| Formula | Symmetry | Functional | Modulus of rigidity [GPa] | E-modulus [GPa] | Poisson coefficient | Calculated density [g/cm^3] | Bulk modulus [GPa] | Universal anisotropy index A^U | measured |
|---|---|---|---|---|---|---|---|---|---|
| Al₂Zn₂S₅ | P2₁ | DFT (r2SCAN) | 29.9 | 74.0 | 0.24 | 3.06 | 47.0 | 0.23 | - |
| Al₂La₆Ge | P-62m | DFT (r2SCAN) | 16.3 | 43.1 | 0.33 | 5.58 | 41.3 | 0.08 | - |
| In₄AuRh | P4/mmm | DFT (r2SCAN) | 27.7 | 75.3 | 0.36 | 9.44 | 90.4 | 0.02 | - |
| CaAl2SiO6 | C2/c | DFT (r2SCAN) | 33.0 | 83.8 | 0.27 | 2.68 | 55.1 | 3.2 | density 3.435 g/cm³ (diopside type, 298 K, X-ray) |
| Ga₂CuSrSi | Imm2 | DFT (r2SCAN) | 48.1 | 118 | 0.23 | 5.61 | 72.8 | 0.06 | - |
| MgZrRh | P4/nmm | DFT (r2SCAN) | 54.7 | 137 | 0.25 | 6.65 | 86.5 | 0.50 | - |
| Al₄ScLa | R-3m | DFT (r2SCAN) | 53.1 | 130 | 0.22 | 3.96 | 78.0 | 0.27 | - |
| NbP4O12 | C2/c | DFT (r2SCAN) | 30.8 | 69.7 | 0.13 | 3.02 | 27.0 | 2.6 | - |
| V₂Cu₅O₁₀ | P2₁/c | DFT (r2SCAN) | 35.9 | 89.6 | 0.25 | 4.83 | 53.4 | 1.2 | density 5 g/cm³ (stoiberite, synthetic, specific gravity) |
| NiWP₈ | P-31c | DFT (r2SCAN) | 116 | 278 | 0.20 | 5.53 | 153 | 0.35 | - |
| PdLa₂Si₂ | C2/m | DFT (r2SCAN) | 34.6 | 89.7 | 0.30 | 6.12 | 71.1 | 0.55 | - |
| Ga₂BiSbO₈ | Cmmm | DFT (r2SCAN) | 96.1 | 248 | 0.29 | 7.37 | 191 | 1.5 | - |
| FeHf₂Si | Cmcm | DFT (r2SCAN) | 76.3 | 195 | 0.28 | 11.1 | 144 | 1.6 | - |
| C₁₄H₃₄N₄O₄ | P-1 | r2SCAN+rVV10 | 7.0 | 18.6 | 0.33 | 1.27 | 13.8 | 6.0 | - |
| C14H14O2S | Pc | r2SCAN+rVV10 | 6.0 | 15.3 | 0.27 | 1.45 | 11.0 | 0.33 | - |
| Na₅H₂₉I₂O₂₄ | P-1 | r2SCAN+rVV10 | 8.9 | 23.6 | 0.33 | 2.30 | 20.9 | 1.2 | - |